According to DFT-r2SCAN, Fe4DyGe2 (space group P42/mnm, tetragonal) has an atomic volume of 15.1 Å³ per atom.
According to r2SCAN+rVV10, Bi2In2Ba2As (space group C2/m, monoclinic) has an atomic volume of 33.4 Å³ per atom.
At the DFT-r2SCAN level, CaRuAl11 (space group C2/m) shows an atomic volume of 16.8 Å³ per atom.
At the DFT-r2SCAN level, CaLuO4B (space group Pnma, orthorhombic) shows an atomic volume of 12.3 Å³ per atom.
According to DFT-r2SCAN, Rh5La7 (space group C2/m, monoclinic) has an atomic volume of 27.7 Å³ per atom.
At the DFT-r2SCAN level, Na3KF4 (space group Cmmm, orthorhombic) shows an atomic volume of 13.8 Å³ per atom.
According to DFT-r2SCAN, Au4TiMg (space group P4/mmm, tetragonal) has an atomic volume of 17.2 Å³ per atom.
At the r2SCAN+rVV10 level, AuAgY2S4 (space group P-6m2, hexagonal) shows an atomic volume of 26.4 Å³ per atom.